Crystal  Functional  Remark  R(Cr-C_LG) in the reactant, LG = leaving group [angstrom]  Summed Wiberg-Mayer bond order to the departing ligand  Relaxed force constant of the cleaved bond, before cleavage [N/m]  net Bader charge on the leaving group in the reactant [e]  Unrelaxed electronic dissociation energy [kJ mol⁻¹]
gas-phase reaction Cr(CO)5(NH3) → Cr(CO)4(NH3) + CO  PBE0-D3(BJ)  -  1.885  0.81  235  -0.25  191
gas-phase reaction Cr(CO)5 → Cr(CO)4 + CO  PBE0-D3(BJ)  -  1.893  0.79  225  -0.22  189
gas-phase reaction Cr(CO)3 → Cr(CO)2 + CO  PBE0-D3(BJ)  a ground state's spin is unsure  1.970  0.74  175  -0.31  152
gas-phase reaction Cr(C6H6)(CO)3 → Cr(C6H6)(CO)2 + CO  PBE0-D3(BJ)  -  1.833  1.02  296  -0.31  267